compound  space group  case  theory  remark  result  measured
Sr5Sn2Ge  I4/mcm  -  r²SCAN  the magnetic order is undecided  total magnetic moment per atom 0.02 μ_B/atom  -
PtMoO5  P-1  without spin polarization  r2SCAN+rVV10  -  formation energy per atom -1.46 eV atom⁻¹  -
Nb2Cr2C3  R-3m  -  r²SCAN  -  mean atomic volume 11.1 A^3/atom  -
Zn2Mn2Nb2O9  P-3c1  -  r2SCAN+U  -  modulus of rigidity (G) 52 GPa; Young's modulus E 139 GPa  -
Fe5Si  P-3m1  -  PBEsol+DMFT at 600 K with a fixed double counting, paramagnetic  -  band gap of the paramagnetic state from DMFT 0.0 eV; maximum root-mean-square z component of the instantaneous local moment in DMFT 2.60 μB; largest long-lived local moment along one axis in paramagnetic DMFT 2.30 μB  -
Mn3CoP3  Pnma  -  r2SCAN+rVV10  -  formation energy per atom -0.56 eV atom⁻¹  -
Mg2BeSi3N6  P1  -  r²SCAN  -  formation energy per atom -1.34 eV atom⁻¹  -
Be2InSi2N5  Pna21  -  r²SCAN  -  mean atomic volume 9.5 A^3/atom  -
BiCo2GaO5  P-1  -  r2SCAN+U+rVV10  -  crystal density 7.40 g/cm³; energy above the convex hull of competing phases 78 meV per atom  -
BaZnPtTe3  Pmc21  -  r²SCAN  -  total magnetic moment per atom 0.00 μ_B/atom  -
TaRhCu  Imm2  -  r²SCAN  -  bulk modulus 230 GPa  -
Li2TcI6  P-31m  -  r²SCAN  -  total magnetic moment per atom 0.00 μ_B/atom  -
Ra6Bi2O11  P1  -  HSE  -  theoretical minimum direct band gap 2.91 eV  -
TiMnH  P4/mmm  (110) face  r²SCAN  -  E_surf 1.89 J/m^2  -
BaZnO  Cmcm  -  r²SCAN  -  formation energy per atom -1.83 eV atom⁻¹  -
wurtzite BeO  P63mc  -  r2SCAN+rVV10  -  modulus of rigidity (G) 167 GPa; Young's modulus E 403 GPa  shear modulus 165 GPa (polycrystal, 293 K), Young's modulus 345 GPa
Fe2Rh  I4/mmm  -  r²SCAN  -  formation energy per atom -0.19 eV atom⁻¹  -
RuIrO5  Pmn21  -  r2SCAN+rVV10  -  crystal density 7.87 g/cm³; cohesive energy (E_coh) 5.01 eV atom⁻¹; DOS at the Fermi level 0.304 per eV per atom  -
ZrMn2Ir3  P-3m1  (20-21) face  r²SCAN  -  WF 4.60 eV  -
MgCo3Zn2  P4/mmm  -  r²SCAN  -  crystal density 6.99 g/cm³; energy above the convex hull of competing phases 102 meV per atom; cohesive energy (E_coh) 3.12 eV atom⁻¹; DOS at the Fermi level 0.47 per eV per atom  -
ZnPdScF7  P-1  -  r²SCAN  -  theoretical minimum direct band gap 2.51 eV  -
CuScO  R3  -  r²SCAN  -  formation energy per atom -2.13 eV atom⁻¹  -
K2Na3B3  I4/mmm  -  r²SCAN  -  crystal density 1.11 g/cm³; energy above the convex hull of competing phases 79 meV per atom; cohesive energy (E_coh) 2.91 eV atom⁻¹; DOS at the Fermi level 0.32 per eV per atom  -
Rb2HfTeO6  Fm-3m  -  HSE  -  theoretical bandgap energy 4.07 eV  -